Calculated properties

Task: estimate the HSE06+D3 result for CNCl (space group #59).
Answer: net moment 0.0 μB/atom

Q: What does PBE give for LuZrHgGa2 (space group P42/mnm)?
A: The net moment is 0.0 μB/atom.

Q: What does PBE give for Na2Zn2O3 (space group #14)?
A: The net moment is 0.0 μB/atom.

Task: estimate the r²SCAN result for Rh2CoIn (space group #225).
Answer: net moment 0.7 μB/atom